Simulation summary

formula, symmetry, case, functional, remark, semilocal electron affinity [eV], semilocal ionisation energy [eV], experiment
GaN, P4/nmm, (001) surface, r²SCAN+rVV10, a learned potential puts a cut that couldn't be used 0.05 J/m² lower; the crystal distorts in a learned potential, 5.06, 6.28, "GaN (P63mc): electron affinity = 4.11 eV (n-type), ionisation energy = 7.5 eV (p-type; sum of electron affinity and band gap)"